Task: estimate the hybrid DFT (HSE06) result for Al5 Mn2 (R-3m).
Answer: density of states within about 0.4 eV of the Fermi energy 0.235 states/eV per atom

Q: What does DFT (PBEsol) give for Ga2 Nb3 Ti1 (Cmmm)?
A: The K0 is 159 GPa.

Q: What does DFT (r2SCAN) give for Mg2 Sr3 Zn7 (100) (C2/m) (14.0 Å film)?
A: The work function φ is 3.02 eV.

Task: estimate the v2-sregTM result for the (100) surface of Pt2Au (I4/mmm) (7.0 Å film).
Answer: density of states within about 0.2 eV of the Fermi energy 1.094 states/eV per atom